Simulation summary

| Compound | Case | Functional | Remark | Result |
|---|---|---|---|---|
| La,Y-codoped polar orthorhombic (Pca2_1) Hf<sub>0.5</sub>Zr<sub>0.5</sub>O<sub>2</sub> with La on 6.25% and Y on 6.25% of the cation sites and compensating vacancies on 3.12% of the O sites | zero pressure, single Hf<sub>14</sub>Zr<sub>14</sub>La<sub>2</sub>Y<sub>2</sub>O<sub>62</sub> SQS realization, uniform (no nucleation or domain walls) switching via Pbcm with through-plane O displacement past the cations | r2SCAN+rVV10 | not checked against measurements | switching barrier 157.7 meV per formula unit; energy of the reversed state relative to the start, with the dopants left in place 36.7 meV per formula unit; spontaneous polarization (half the charge switched along c) 70.2 μC/cm² |
| h-boron nitride | Ta<sub>B</sub> | HSE06 hybrid DFT | spin-orbit coupling matters here, and is left out; less sure for a partly filled d or f shell; the host's gap may be too narrow | transition level above valence band (-1/-2) 5.17 eV; transition level below conduction band (-1/-2) 0.34 eV |
| a-InGaZnO<sub>4</sub> cooled at a rate of 270 × 10¹² K/s | O atom (bonded to 1 In, 1 Ga and 1 Zn; 2.74 Å from the defect) at an O vacancy holding one H (charge -1; as H on metal; the missing O was bonded to 2 In and 1 Ga; nearest metals In at 1.8 Å, Ga at 2.1 Å, In at 2.4 Å, In at 3.5 Å and Ga at 3.5 Å) | r2SCAN meta-GGA | not checked against measurements; a learned potential made the glass; it may ionize in a larger cell; metals trap two of the electrons, and in HSE06 such forms are almost never as stable as charge +1; without the cell's charged background, about 0.2 eV higher per unit of positive charge; with the core hole its sign may differ | initial-state O 1s binding-energy shift (relative to its element's mean in the defect-free film) -0.40 eV; initial-state O 1s binding-energy shift (relative to the same atom without the defect) -0.14 eV |
| SiI<sub>2</sub>N(CH<sub>3</sub>)<sub>2</sub>* dissociation to N(CH<sub>3</sub>)<sub>2</sub>* and SiI<sub>2</sub>* on the silicon-terminated (021) surface of C49-phase TiSi<sub>2</sub> (a < c < b setting) | - | optB88-vdW//rev-vdW-DF2 | not checked against measurements; an adsorbate has partly split | reaction energy (each species adsorbed separately) -0.27 eV |
| O-terminated TiN(111) with 1 ML O on the sites of the next N layer and H on 1/3 of the O atoms | reaction O-H* + SiMe3(NMe2) → O-SiMe3* + HNMe2 (SiMe3(NMe2) = (dimethylamino)trimethylsilane), in-plane cell area 0.93 nm² | optB88-vdW//r2SCAN+rVV10 | not checked against measurements | reaction energy (from the separated reactants to the adsorbed products) -1.01 eV; reaction energy (from the separated reactants to the separated products) -0.80 eV; desorption energy of the gaseous product 0.21 eV |
| surface reaction SiI(CH<sub>3</sub>)<sub>3</sub>_ads → Si(CH<sub>3</sub>)<sub>3</sub>_ads + I_ads on single-crystal Cu(111) | - | optB88-vdW//rev-vdW-DF2 | the same calculation in rev-vdW-DF2 missed its lab check | activation barrier from the adsorbed reactant 0.74 eV; energy of the transition state relative to the gas-phase reactant -0.03 eV |
| gas-phase dissociative ionization e⁻ + InH2(SMe) → InH(SMe)⁺ + H + 2 e⁻ | - | B2GP-PLYP-D3(BJ)//ωB97X-D3(BJ) | not checked against measurements | thermochemical threshold energy at 0 K 9.55 eV |
| amorphous In2O3 | O atom (bonded to 3 In; 3.28 Å from the defect) at an O vacancy (charge +2; the missing O was bonded to 3 In; nearest metals In at 2.4 Å, In at 2.6 Å, In at 2.8 Å, In at 3.8 Å and In at 3.9 Å) | LAK on r2SCAN geometries | such values missed their lab check; a learned potential made the glass | quadrupole coupling C_Q of ¹⁷O 2.19 MHz |
| adsorbed Pd adatom on a free-standing pentagonal PdS<sub>2</sub> sheet one layer thick | - | HSE06 hybrid DFT | such values missed their lab check | transition level above valence band (+1/0) 0.27 eV; transition level below conduction band (+1/0) 1.92 eV; transition level relative to the vacuum level (+1/0) -5.94 eV |
| AlF<sub>3</sub> adsorbate on Ru(0001) | - | r2SCAN+rVV10//rev-vdW-DF2 | the same calculation in rev-vdW-DF2 missed its lab check on binding energies | harmonic free energy of adsorption at 10 Pa (200 °C) -0.74 eV; harmonic free energy of adsorption at 10 Pa (300 °C) -0.50 eV; harmonic free energy of adsorption at 10 Pa (400 °C) -0.25 eV |
| initially bare Ir(111), after adsorbing 3.9 I per nm² | reaction 1/2 I2(g) → I(surface), 0.76 nm² cell | RPBE//r2SCAN+rVV10 | r2SCAN+rVV10 missed its lab check | mean reaction energy (from zero up to this coverage) -1.20 eV; mean reaction energy (from 1.3 per nm² up to this coverage) -1.14 eV |
| reactant complex of the gas-phase protolysis Pt(CH3)2(cod) + HCl → Pt(CH3)(cod)Cl + CH4 | singlet; cod: 1,5-cyclooctadiene | ωB97X-D3(BJ) | - | Pt-C distance (bond that the reaction breaks) 2.06 Å; Pt-C Mayer bond order (bond that the reaction breaks) 0.97; H-Cl distance (bond that the reaction breaks) 1.31 Å; H-Cl Mayer bond order (bond that the reaction breaks) 0.82; Pt-Cl distance (bond that the reaction forms) 3.55 Å; Pt-Cl Mayer bond order (bond that the reaction forms) 0.11 |